DFT results

ZnCdIn4Se8 (space group C2), +0.5% uniaxial strain along [001] by DFT (r2SCAN) -> volume 28.5 Å³ per atom
In2GaAl2Sb5 (space group R3m) by r2SCAN+rVV10 (remark: doubtful: the gap is so narrow that the bands may be crossed or inverted) -> theoretical smallest direct gap 0.073 eV
PtCrO₂ (space group C2/m, no. 12), +1.2% uniaxial strain along [001] by DFT (PBEsol) -> net magnetic moment 0.00 μB per atom
Fe₆GaBi (space group P6̄m2, no. 187), spins ferromagnetic by DFT (PBEsol) -> net magnetic moment 1.66 μB per atom
alpha-BiI (space group C2/m, no. 12), started as C2/m (form 2) by MACE-MPA-0 (machine-learned potential) (remark: doubtful: it includes the strain energy of another functional's geometry) -> formation energy -0.41 eV per atom
Mg₂CuZnO₄ (space group P4mm, no. 99) by AM05 (remark: doubtful: it includes the strain energy of another functional's geometry) -> formation energy -1.81 eV per atom
ordered NbW₀.₅Mo₀.₅S₃Se, nanosheet, -0.75% biaxial strain in its plane by DFT (PBEsol) (remark: doubtful) -> work function 5.90 eV
HfGe₃O₈ (space group Cmmm, no. 65), -1.2% biaxial strain in the (001) plane by DFT (r2SCAN) -> longest distance from Ge to its first shell of neighbours 1.932 Å, strain normal to the (001) plane 0.806 %
ordered Hf₀.₅Zr₀.₅N (space group C2/m, no. 12), C2/m order with 50% unlike pairs by SevenNet-l3i5 (machine-learned potential) -> volume 12.0 Å³ per atom
TaN (space group P6₃mc, no. 186) by WC -> density of states within about 0.2 eV of the Fermi level 0.214 states/eV per atom
CuAu-ordered Ga2AsSb (space group P-4m2), -0.5% uniaxial strain along [001] by DFT (PBE) -> mean transverse strain 0.151 %
γ′-Fe₄C (space group Pm3̄m, no. 221), spins alternating (111) planes by DFT (PBE) -> volume 10.8 Å³ per atom
LiFePO₄ (space group Pnma, no. 62), -3% biaxial strain in the (001) plane, other dimensions held by DFT (PBEsol) (remark: not the ground state) -> largest spin moment on one atom 3.566 μB, energy relative to the unstrained cell 16.05 meV/atom, mean in-plane stress, positive in tension -8.314 GPa [observed: unstrained LiFePO4 (olivine, Pnma): ordered moment = 3.8 μB (for Fe, neutron diffraction)]
SnZnSSe (space group Pmc21) by DFT (LDA) -> density of states within about 0.4 eV of the Fermi level 0.070 states/eV per atom, highest zone-centre vibration of the computed cell 345.1 cm⁻¹
ordered Ba₀.₅Ca₀.₅TiO₃ (space group P4/mmm, no. 123), +4.5% biaxial strain in the (110) plane, other dimensions held by DFT (r2SCAN) (remark: doubtful) -> hole mass (harmonic mean over directions) 1.269 m_e
SrCaTi2O6 (space group I-42m), -3.6% biaxial strain in the (001) plane by DFT (PBEsol) -> hole mass (harmonic mean over directions) 0.818 m_e, energy relative to the unstrained cell 31.32 meV/atom, mean in-plane stress, positive in tension -12.78 GPa
BaNa₂S₂ (space group P3̄m1, no. 164) by DFT (PBEsol) (remark: without LO-TO splitting) -> highest zone-center phonon frequency 219 cm⁻¹
Ga₄As₃Bi (space group Pmm2, no. 25), +1.5% biaxial strain in the (001) plane by SevenNet-0 (machine-learned potential) -> energy relative to the unstrained cell 2.053 meV/atom, mean in-plane stress, positive in tension 0.837 GPa
SnSi2CGe2 (space group Imm2) by TPSS -> volume 19.5 Å³ per atom
BaSnO₂S (space group P4/mmm, no. 123) by DFT (PBEsol) -> lattice constant a 4.238 Å, lattice constant c 4.968 Å, density 5.957 g/cm³, mean distance to the nearest neighbour 2.368 Å, shortest distance from Sn to its first shell of neighbours 2.119 Å, longest distance from Sn to its first shell of neighbours 2.119 Å
rhombohedral Bi₂Se₃ (space group R3̄m, no. 166) by r2SCAN+rVV10 -> lowest optical phonon at the zone centre (negative if imaginary) 40.20 cm⁻¹
AgZn₂GaS₄ (space group Pmn2₁, no. 31) by SevenNet-l3i5 (machine-learned potential) -> bulk modulus 64 GPa
fluorite TiO₂ (space group Fm3̄m, no. 225) by DFT (PBE) -> hole mass (harmonic mean over directions) 0.573 m_e, shear modulus (Hill average) 82.27 GPa, Young's modulus (Hill average) 222.2 GPa, elastic constant C11 590.4 GPa, elastic constant C12 75.89 GPa [observed: TiO2 (anatase, I41/amd): hole mass = 0.8 m_e (298 K); TiO2 (phase not stated): shear modulus = 111 GPa; TiO2 (rutile, P42/mnm): Young's modulus = 293 GPa]
LiAg2Al (space group P4/mmm), +1.5% biaxial strain in the (001) plane, other dimensions held by MACE-MPA-0 (machine-learned potential) -> energy relative to the unstrained cell 2.942 meV/atom, mean in-plane stress, positive in tension 1.890 GPa
Ba₂OI₂ (space group Ibam, no. 72), -2.25% biaxial strain in the (001) plane by HSE06@PBE -> theoretical smallest direct gap 4.421 eV
BiSbTe₃, nanosheet, +0.8% biaxial strain in its plane by PBE0@PBE -> theoretical smallest direct gap 1.938 eV
YPt₂PbP (space group P4/nmm, no. 129) by PET-MAD-S 1.6 (machine-learned potential) -> volume 20.5 Å³ per atom
ordered Sn₀.₂₅Si₀.₂₅Ge₀.₅ (space group P4̄m2, no. 115) by LAK -> formation energy 0.10 eV per atom
ordered PbSnSe₁.₅Te₁.₅ (space group Cm, no. 8) by r2SCAN+rVV10 -> density of states within about 0.2 eV of the Fermi level 0.336 states/eV per atom
NaGa₄ (space group I4/mmm, no. 139), -1.2% biaxial strain in the (001) plane by PBE+D3(BJ) -> density of states within about 0.2 eV of the Fermi level 0.200 states/eV per atom, energy relative to the unstrained cell 1.968 meV/atom, mean in-plane stress, positive in tension -1.296 GPa
Co₂HfSi₂ (space group I4/mmm, no. 139), -2.4% biaxial strain in the (001) plane by DFT (PBEsol) -> volume 12.6 Å³ per atom
InGa5P3Sb3 (space group Cm) by rSCAN (remark: doubtful: the gap is so narrow that the bands may be crossed or inverted) -> theoretical smallest direct gap 0.069 eV